Simulation summary

Formula	Case	Functional	Remark	Result
C2/m Ni3Sn4(001) on Pm-3m SrZrO3(100)	-	r²SCAN+rVV10 with HSE06 band edges	this method failed a lab check: a barrier's change between two metals on one substrate	n-SBH 1.56 eV; p-SBH 3.29 eV
rutile IrO$_{2}$ (100) deposited on cubic ZnS (110)	-	r²SCAN+rVV10 with HSE06 band edges	this method failed a lab check: a barrier's change between two metals on one substrate	n-SBH 1.96 eV; p-SBH 1.44 eV
monoclinic Pt$_{6}$Si$_{5}$ (001) deposited on monoclinic LaVO$_{4}$ (010)	-	r²SCAN+rVV10 with HSE06 band edges	this method failed a lab check: a barrier's change between two metals on one substrate	n-SBH 0.60 eV; p-SBH 4.52 eV
GaSb (100) with a V overlayer	-	r²SCAN with HSE06 band edges	this method failed a lab check: a barrier's change between two contacts on one III–V crystal; this method failed a lab check: a barrier's change between two nitrides or other such compounds on Si or Ge	n-SBH 0.47 eV; p-SBH 0.07 eV
hexagonal Hf (0001) deposited on tetragonal WO$_{3}$ (001)	-	r²SCAN+rVV10 with HSE06 band edges	this method failed a lab check: a barrier's change between two metals on one substrate	n-SBH -0.92 eV; p-SBH 2.58 eV
amorphous Y$_{0.9}$Be$_{0.1}$O$_{1.45}$/GaN heterojunction	-	r²SCAN with hybrid band edges	a learned potential made the glass; this method failed a lab check: barrier for electrons	conduction band offset (Y$_{0.9}$Be$_{0.1}$O$_{1.45}$ relative to GaN) 1.273 eV
ZrCo on 3C-SiC(110)	-	r²SCAN with HSE06 band edges	this method failed its lab check	n-SBH 0.17 eV; p-SBH 2.06 eV
BAs (001) with a Pt$_{5}$Ga$_{3}$ overlayer	-	r²SCAN with HSE06 band edges	this method failed its lab check	n-SBH 1.38 eV; p-SBH 0.39 eV
tetragonal FePd (001) deposited on CsCl-type TlCl (100)	-	r²SCAN+rVV10 with HSE06 band edges	this method failed a lab check: a barrier's change between two metals on one substrate	n-SBH 0.88 eV; p-SBH 1.38 eV
amorphous Lu0.7Hf0.3O1.2N0.3 on GaN	-	r²SCAN with hybrid band edges	a learned potential made the glass; this method failed a lab check: barrier for electrons	conduction band offset (Lu$_{0.7}$Hf$_{0.3}$O$_{1.2}$N$_{0.3}$ relative to GaN) 1.423 eV
cubic ZrC (100) deposited on cubic ZnS (100)	-	r²SCAN+rVV10 with HSE06 band edges	this method failed a lab check: a barrier's change between two metals on one substrate	n-SBH 2.08 eV; p-SBH 1.33 eV
rutile IrO$_{2}$ (100) deposited on perovskite YScO$_{3}$ (100)	-	r²SCAN+rVV10 with HSE06 band edges	this method failed a lab check: a barrier's change between two metals on one substrate	n-SBH 3.42 eV; p-SBH 2.88 eV
fcc Pd (100) deposited on monoclinic Lu$_{2}$SiO$_{5}$ (11$\bar{1}$)	-	r²SCAN+rVV10 with HSE06 band edges	this method failed a lab check: a barrier's change between two metals on one substrate	n-SBH 3.33 eV; p-SBH 3.19 eV
fluorine interstitial at the NiGe(101)/Ge(111) interface	1.79×10¹⁴ per cm²	r2SCAN	another sort of site lies lower; the Fermi level reaches a band edge; an idealized interface; this method failed its lab check	barrier height for electrons (Φ$_{B}$,n) 0.37 eV; Schottky barrier height for holes -0.01 eV
RuAl(110) on AlN(11−20) (wurtzite structure)	-	r²SCAN+rVV10 with HSE06 band edges	-	n-SBH 2.96 eV
amorphous ZrO$_{2}$/InAs heterojunction	-	r²SCAN with hybrid band edges	a learned potential made the glass; this method failed its lab check	conduction band offset (ZrO$_{2}$ relative to InAs) 2.858 eV; valence band offset (barrier for holes) 2.354 eV
GaS monolayer/Ag (100) interface	-	r²SCAN+rVV10 with HSE06 band edges	this method failed a lab check: a barrier's change between two contacts, against spectra	n-SBH 0.423 eV; p-SBH 2.852 eV
InP (100) with a ZrC overlayer	-	r²SCAN with HSE06 band edges	this method failed a lab check: a barrier's change between two contacts on one III–V crystal; this method failed a lab check: a barrier's change between two nitrides or other such compounds on Si or Ge	n-SBH -0.12 eV; p-SBH 1.45 eV
orthorhombic Nb$_{5}$B$_{6}$ (010) deposited on cubic SrSe (100)	-	r²SCAN+rVV10 with HSE06 band edges	this method failed a lab check: a barrier's change between two metals on one substrate	n-SBH 0.26 eV; p-SBH 2.68 eV
Pt (001) on a diamond-type C (110) substrate	-	r²SCAN+rVV10 with HSE06 band edges	-	n-SBH 3.96 eV
SiGe (100) with an ErAu overlayer	-	r²SCAN with HSE06 band edges	this method failed its lab check; 4f levels left out	n-SBH 0.36 eV; p-SBH 0.67 eV
Si (110) with a Ti$_{5}$Si$_{3}$ overlayer, with interfacial Sb	-	r²SCAN with HSE06 band edges	this method failed its lab check	n-SBH 0.25 eV; p-SBH 0.87 eV
I4/mcm CuAl2(110) on P42/mnm NiF2(101)	-	r²SCAN+rVV10 with HSE06 band edges	this method failed a lab check: a barrier's change between two metals on one substrate	n-SBH 2.47 eV; p-SBH 3.52 eV
ZnS (110) with a CoSi$_{2}$ overlayer	-	r²SCAN with HSE06 band edges	this method failed a lab check: a barrier's change between two contacts on one III–V crystal; this method failed a lab check: a barrier's change between two nitrides or other such compounds on Si or Ge	n-SBH 1.52 eV; p-SBH 1.84 eV
InGaAs$_{2}$ (001) with a Pd$_{2}$Ge overlayer	-	r²SCAN with HSE06 band edges	this method failed a lab check: a barrier's change between two contacts on one III–V crystal; this method failed a lab check: a barrier's change between two nitrides or other such compounds on Si or Ge	n-SBH -0.02 eV; p-SBH 0.54 eV
Si (100) with a Sc$_{3}$Si$_{5}$ overlayer, with interfacial Hf	-	r²SCAN with HSE06 band edges	this method failed its lab check	n-SBH 0.06 eV; p-SBH 1.06 eV
Os on SiGe(110)	-	r²SCAN with HSE06 band edges	-	n-SBH 0.54 eV; p-SBH 0.50 eV
cubic LuMg (100) deposited on orthorhombic InI (010)	-	r²SCAN+rVV10 with HSE06 band edges	this method failed a lab check: a barrier's change between two metals on one substrate	n-SBH 0.13 eV; p-SBH 1.28 eV
HfC on 4H-SiC(000-1)	-	r²SCAN with HSE06 band edges	this method failed its lab check	n-SBH 0.11 eV; p-SBH 3.03 eV
ZnO (0001) with a CaMg$_{2}$ overlayer	-	r²SCAN with HSE06 band edges	this method failed its lab check	n-SBH -0.09 eV; p-SBH 2.59 eV
GeS monolayer/W (111) interface	-	r²SCAN+rVV10 with HSE06 band edges	the sheet didn't stay whole; this method failed a lab check: a barrier's change between two contacts, against spectra	n-SBH 1.163 eV; p-SBH 1.237 eV
tetragonal Ti$_{5}$Te$_{4}$ (100) deposited on orthorhombic SiS$_{2}$ (110)	-	r²SCAN+rVV10 with HSE06 band edges	this method failed a lab check: a barrier's change between two metals on one substrate	n-SBH 0.57 eV; p-SBH 3.31 eV